Calculated properties

Formula  Space group  Case  Theory  Remark  Result
Si(111):H with one H per top Si  -  etch step (*Si)SiF3 + HF(g) + NH3(g) → *SiH + NH3(g) + SiF4(g) (HF breaking the last Si-Si back bond, with NH3 as the proton's relay; once the site has reacted with 2 HF), periodic surface cell, 1.15 nm² in area  HSE06-D3(BJ)//r2SCAN+rVV10 with a ωB97M-V cluster correction  not checked against measurements  initial-state coadsorption energy E_coads for both molecules (negative values indicate binding) -0.84 eV; overall reaction energy, separated reactants to separated products -1.75 eV; reaction energy before product desorption, relative to the separated reactants -2.18 eV; desorption energy (E_des) of both product molecules 0.43 eV
the gas-phase dissociative electron attachment e⁻ + PH2Et → PH2⁻ + C2H5  -  -  PBE0-D3(BJ)//ωB97X-D3(BJ)  not checked against measurements  thermochemical threshold at 0 K 1.70 eV
β-Si3N4  P63/m  Mn on Si's site, charge +1, spin 1, about Cs symmetry  r2SCAN on HSE06 geometries  -  spin population summed over all Mn atoms 1.82 electrons; spin population summed over all N atoms 0.11 electrons; spin population summed over all Si atoms 0.07 electrons
IGZO  P2/m  N_{O}–V_{O} pair, cation-ordered structure, lowest-energy configuration for each charge state  HSE06  its two charges lie on unlike sites or axes; a charge isn't stable at this strain; not checked against measurements  ε(+1/-1) − E_VBM at +2% biaxial (001) strain 2.989 eV
α-quartz SiO2  P3221  F on O's site next to a vacancy of Si, charge -2, spin 1/2, about C1 symmetry, nucleus: F with 1 Si at 1.57 Å, part of the defect, 2.68 Å from the atom with the most spin  PBEsol on HSE06 geometries  HSE06, which gave the structure, may spread the hole too far; in a test radical the isotropic part was over 25% off the all-electron value  isotropic ¹⁹F hyperfine coupling constant -10.2 MHz; axial component b of the fluorine-19 hyperfine interaction (A∥ = a_iso + 2b) 2.30 MHz
SiH2I/C54-TiSi2(111) (Si-terminated)  -  -  rev-vdW-DF2  this method missed its lab check  formation energy relative to SiH4(g), HI(g) and H2(g) -1.49 eV
gaseous Ru(CO)(NH3)  -  name: ammine(carbonyl)ruthenium  B2GP-PLYP-D3(BJ)//ωB97X-D3(BJ)  the singlet is spin-contaminated, so the true gap is probably about twice this  singlet–triplet electronic energy gap (ES − ET) 0.32 eV
isolated neutral C–Ir atom pair  -  ΔE = E_pair − ΣE_atom, lowest electronic state identified  scalar-relativistic ωB97M-V  not checked against measurements  pair potential V(r) at r = 0.2 Å 7286.0 eV; pair potential V(r) at r = 0.25 Å 4468.2 eV; pair potential V(r) at r = 0.3 Å 2920.5 eV; pair potential V(r) at r = 0.35 Å 1968.1 eV; pair potential V(r) at r = 0.4 Å 1361.5 eV; pair potential V(r) at r = 0.45 Å 968.4 eV
W(N(CH3)2)2 adsorbed on W(110)  -  -  rev-vdW-DF2  this method missed its lab check  reaction energy to form it from solid tungsten and gaseous CH4, NH3 and H2 1.51 eV
Ir(CH2CHCH2)(CH2CHCH)(a) → Ir(CH2CHCH2)(a) + CH2CHCH(a) on the iridium (111) surface  -  -  harmonic transition-state theory on r2SCAN+rVV10//rev-vdW-DF2  the same calculation in rev-vdW-DF2 missed its lab check on barriers  log10(kf/s⁻¹) at 200 °C 7.7; log10(kf/s⁻¹) at 300 °C 8.7; log10(kf/s⁻¹) at 400 °C 9.4; log10(k_rev/s⁻¹) at 300 °C, per site at unit coverages 8.6
bare Ru(0001)  -  reaction Hf(NO3)4 → HfN4O11* + O* (in which further bonds part too), 1.01 nm² cell, gas at 10 Pa  transition-state theory on r2SCAN+rVV10  this method missed its lab check on sticking probabilities; an upper limit; no saddle was found; other bonds change too  log10(r_net / s⁻¹) per site at 150 °C, competing reactions neglected 4.1; log10(r_net / s⁻¹) per site at 250 °C, competing reactions neglected 4.0; log10(r_net / s⁻¹) per site at 350 °C, competing reactions neglected 4.0; log10(r_net / s⁻¹) per site at 450 °C, competing reactions neglected 4.0
AlTi2C  P6_3/mmc  interstitial Cu (Cu_{i}) diffusion  HSE06 on r2SCAN geometries  not checked against measurements; a hybrid on so coarse a k-mesh is unreliable in a metal  barrier to migration parallel to the (001) plane 0.64 eV